Calculated properties

[GGA-PBE] Hg₂AsF (space group P6̄m2, no. 187), -1.5% biaxial strain in the (0001) plane (remark: doubtful): energy relative to the unstrained cell = 3.715 meV/atom
[GGA-PBEsol] RuIr₃Sn₄ (space group R3, no. 146): density = 13.99 g/cm³, mean distance to the nearest neighbour = 2.706 Å, lattice constant a = 7.271 Å, lattice constant c = 8.967 Å, mean distance from the Ru site to its 7 nearest neighbours = 2.747 Å